{"formula": "gas-phase reaction VOCl3 + HN(CH3)2 → VO(N(CH3)2)Cl2 + HCl", "xc": "ωB97M-V//ωB97X-D3(BJ)", "remark": "this method missed its lab check on transition metals' reaction enthalpies", "heat of reaction ΔH at 298 K [kJ mol⁻¹]": -23.2, "Gibbs free energy of the products relative to the reactants at 100 °C and 1 bar [kJ mol⁻¹]": -16.3, "Gibbs free energy of the products relative to the reactants at 200 °C and 1 bar [kJ mol⁻¹]": -14.3, "Gibbs free energy of the products relative to the reactants at 300 °C and 1 bar [kJ mol⁻¹]": -12.4, "Gibbs free energy of the products relative to the reactants at 400 °C and 1 bar [kJ mol⁻¹]": -10.7}
{"formula": "protolytic elimination of CH4 from WH2(CH3)4 + H2 to form WH3(CH3)3 in the gas phase", "xc": "PW6B95-D3(BJ)//ωB97X-D3(BJ)", "remark": "the same calculation in ωB97M-V missed its lab check on transition metals' reaction enthalpies", "heat of reaction ΔH at 298 K [kJ mol⁻¹]": -73.7}
{"formula": "metathesis reaction ScHCl2 + AlH3 → ScH2Cl + AlH2Cl in the gas phase", "xc": "CCSD(T)//ωB97X-D3(BJ)", "remark": "not checked against measurements", "heat of reaction ΔH at 298 K [kJ mol⁻¹]": 67.5}
{"formula": "formation of Al(CH2)(CH3)Cl and NH3 from Al(CH3)2Cl and NH2 via gas-phase abstraction", "xc": "CCSD(T)//ωB97X-D3(BJ)", "heat of reaction ΔH at 298 K [kJ mol⁻¹]": -35.6}
{"formula": "homogeneous gas-phase step Sb(N(CH3)2)3 + O ⟶ OH + Sb(CH3NCH2)(N(CH3)2)2", "xc": "r²SCAN-D4//ωB97X-D3(BJ)", "heat of reaction ΔH at 298 K [kJ mol⁻¹]": -76.5}
{"formula": "gas-phase oxidative addition Pt(CH3)2(cod) + H2S → PtH(CH3)2(cod)(SH)", "case": "cod: 1,5-cyclooctadiene", "xc": "PBE0-D3(BJ)//ωB97X-D3(BJ)", "remark": "the same calculation in ωB97M-V missed its lab check on transition metals' reaction enthalpies; the path may end in a higher isomer of the product", "heat of reaction ΔH at 298 K [kJ mol⁻¹]": 25.7}
{"formula": "the gas-phase ligand exchange GeCl2(CH3)2 + Al(CH3)3 → GeCl(CH3)3 + Al(CH3)2Cl", "xc": "CCSD(T)//ωB97X-D3(BJ)", "remark": "not checked against measurements", "heat of reaction ΔH at 298 K [kJ mol⁻¹]": -88.4}
{"formula": "gas-phase protolysis Co(acac)2 + (CH3)2NNH2 → Co(CH3N(CH3)NH)(acac) + Hacac", "case": "Hacac: acetylacetone (enol), acac: acetylacetonate", "xc": "r²SCAN-D4//ωB97X-D3(BJ)", "remark": "the same calculation in ωB97M-V missed its lab check on transition metals' reaction enthalpies; a ground state's spin is unsure", "heat of reaction ΔH at 298 K [kJ mol⁻¹]": 121.2}
{"formula": "gas-phase silylation NbH3Cp2 + SiH4 → NbH2(SiH3)Cp2 + H2", "xc": "PBE0-D3(BJ)//ωB97X-D3(BJ)", "remark": "not checked against measurements", "heat of reaction ΔH at 298 K [kJ mol⁻¹]": -40.1}
{"formula": "gas-phase reaction WOF4 + CH3C(O)OH → WO(CH3C(O)O)F3 + HF", "xc": "PW6B95-D3(BJ)//ωB97X-D3(BJ)", "remark": "the same calculation in ωB97M-V missed its lab check on transition metals' reaction enthalpies", "heat of reaction ΔH at 298 K [kJ mol⁻¹]": 2.0}
{"formula": "the gas-phase ligand exchange MoCp2Cl2 + Al(CH3)3 → Mo(CH3)Cp2Cl + Al(CH3)2Cl", "xc": "ωB97M-V//ωB97X-D3(BJ)", "remark": "not checked against measurements", "heat of reaction ΔH at 298 K [kJ mol⁻¹]": -50.1, "Gibbs free energy of the products relative to the reactants at 100 °C and 1 bar [kJ mol⁻¹]": -46.3, "Gibbs free energy of the products relative to the reactants at 200 °C and 1 bar [kJ mol⁻¹]": -45.6, "Gibbs free energy of the products relative to the reactants at 300 °C and 1 bar [kJ mol⁻¹]": -45.0, "Gibbs free energy of the products relative to the reactants at 400 °C and 1 bar [kJ mol⁻¹]": -44.4}
{"formula": "homogeneous gas reaction in which RhH(PF3)3 oxidatively adds CH4 to afford RhH2(CH3)(PF3)3", "xc": "ωB97M-V//ωB97X-D3(BJ)", "remark": "this method missed its lab check on transition metals' reaction enthalpies", "heat of reaction ΔH at 298 K [kJ mol⁻¹]": 44.8, "Gibbs free energy of the products relative to the reactants at 100 °C and 1 bar [kJ mol⁻¹]": 99.2, "Gibbs free energy of the products relative to the reactants at 200 °C and 1 bar [kJ mol⁻¹]": 113.8, "Gibbs free energy of the products relative to the reactants at 300 °C and 1 bar [kJ mol⁻¹]": 128.1, "Gibbs free energy of the products relative to the reactants at 400 °C and 1 bar [kJ mol⁻¹]": 142.3}